[GGA-PBEsol] B3 AlSb, hafnium-on-aluminum substitution, charge +1: on-site force constant of Hf (in any direction) = 10.9 eV/Å²